Calculated properties

Mg2CdZn2O5 (space group R3m), -3% uniaxial strain along [0001] | PET-OMAD-S (machine-learned potential) | elastic strain energy: 5.828 meV atom⁻¹ | longitudinal stress in uniaxial tension (+) or compression (−): -4.807 GPa